compound & system & method & remark & adiabatic ionisation potential (AIP) [eV] \\
\hline
gaseous Cu(OH2) & name: aquacopper & ωB97M-V//ωB97X-D3(BJ) & not checked against measurements & 6.14 \\